Hf4ZnGaN2 (P-6m2), neutral Ga vacancy, 32-atom cell
functional: r2SCAN+SOC
density of states within about 0.4 eV of the Fermi level: 0.398 states/eV per atom

ordered In$_{0.25}$Ga$_{0.75}$As$_{0.25}$Sb$_{0.75}$ (Cm)
functional: HSE06 hybrid DFT
density of states within about 0.4 eV of the Fermi level: 0.352 states/eV per atom

1T-TiSe$_{2}$
functional: HSE06+D3(BJ)
density of states within about 0.4 eV of the Fermi level: 0.166 states/eV per atom

Y$_{2}$ZnIn (Fm$\bar{3}$m), neutral H at an interstitial site, 32-atom simulation cell
functional: r2SCAN meta-GGA
density of states within about 0.4 eV of the Fermi level: 0.568 states/eV per atom

FeCoNi2 (P-3m1), neutral Fe-on-Co antisite, 36-atom cell
functional: r2SCAN meta-GGA
density of states within about 0.4 eV of the Fermi level: 0.895 states/eV per atom
spin polarisation near the Fermi level: -67.36 %
net spin moment of the cell: 55.48 μB
largest spin moment on one atom: 3.042 μB

ScZrCoGe$_{2}$ (C2/m), Ti at the Sc position, 25% Ti doping
functional: HISS
density of states within about 0.4 eV of the Fermi level: 0.340 states/eV per atom

SrAu$_{11}$Cu (P$\bar{1}$)
functional: r2SCAN+SOC
remark: doubtful
density of states within about 0.4 eV of the Fermi level: 0.252 states/eV per atom

Hf$_{2}$Zr$_{5}$C$_{7}$ (R$\bar{3}$m), neutral Hf vacancy, 42-atom simulation cell
functional: HSE06 hybrid DFT
density of states within about 0.4 eV of the Fermi level: 0.214 states/eV per atom

TiMoNi4Si9 (Cm)
functional: OFR2
density of states within about 0.4 eV of the Fermi level: 0.398 states/eV per atom

MgPt$_{2}$In (P4/mmm), Hg at the In position, 1 of 8 replaced
functional: SG4
density of states within about 0.4 eV of the Fermi level: 0.258 states/eV per atom

cubic Laves phase YCo$_{2}$, Zr at the Y position, 1 of 8 replaced
functional: DFT (PBEsol)
density of states within about 0.4 eV of the Fermi level: 1.265 states/eV per atom
spin polarisation near the Fermi level: -39.39 %
net spin moment of the cell: 10.78 μB
largest spin moment on one atom: 0.846 μB

ZrIr$_{2}$In (P4/mmm), neutral Zr vacancy, 32-atom simulation cell
functional: HISS
density of states within about 0.4 eV of the Fermi level: 0.284 states/eV per atom

Y$_{6}$PdIn$_{2}$ (P$\bar{6}$2m), Zr at the Y position (14-fold site), 1 of 18 replaced
functional: HSE06 hybrid DFT
density of states within about 0.4 eV of the Fermi level: 1.003 states/eV per atom

Pd8Sn3Pb (Pm)
functional: WC
density of states within about 0.4 eV of the Fermi level: 0.369 states/eV per atom

Zr2Ti2PdAu (I-4m2)
functional: rMS-RPBEl
density of states within about 0.4 eV of the Fermi level: 0.735 states/eV per atom
energy of mixing from Zr4PdAu and Ti4PdAu in the P4/mmm structure: 37.56 meV/atom

TiCu7Al5 (C2)
functional: TM
density of states within about 0.4 eV of the Fermi level: 0.366 states/eV per atom

Ag$_{6}$Zn$_{6}$Sn (C2/m), neutral Ag vacancy (site 1 of 3), 26-atom simulation cell
functional: r2SCAN+SOC
density of states within about 0.4 eV of the Fermi level: 0.274 states/eV per atom

ordered Hf$_{0.25}$Zr$_{0.75}$Zn$_{2}$ (P3m1), neutral Zn vacancy (site 2 of 4), 36-atom simulation cell
functional: MS0
density of states within about 0.4 eV of the Fermi level: 0.933 states/eV per atom

Y$_{5}$SbSe$_{4}$ (C2/m), Cl at the Se position (site 2 of 2), 1 of 20 replaced
functional: DFT-LDA
density of states within about 0.4 eV of the Fermi level: 0.496 states/eV per atom

ordered Sr$_{0.5}$Ca$_{0.5}$RuO$_{3}$ (Amm2), Cl at the O position (site 2 of 4), 1 of 18 replaced
functional: DFT (PBEsol)
density of states within about 0.4 eV of the Fermi level: 0.663 states/eV per atom

Y$_{2}$N (I4$_{1}$/amd)
functional: r2SCAN meta-GGA
density of states within about 0.4 eV of the Fermi level: 0.823 states/eV per atom

YPd$_{4}$Al$_{3}$ (R$\bar{3}$m), Ga at the Al position (7-fold site), 1 of 12 replaced
functional: N12
density of states within about 0.4 eV of the Fermi level: 0.447 states/eV per atom

PdNi$_{6}$ (I4/mmm), Cd at the Pd position, 1 of 5 replaced
functional: DFT (PBEsol)
density of states within about 0.4 eV of the Fermi level: 1.486 states/eV per atom
spin polarisation near the Fermi level: -62.26 %
net spin moment of the cell: 19.18 μB
largest spin moment on one atom: 0.670 μB

Ti3Ta2Nb2N7 (Cm)
functional: r2SCAN+D3(BJ)-ATM
density of states within about 0.4 eV of the Fermi level: 0.486 states/eV per atom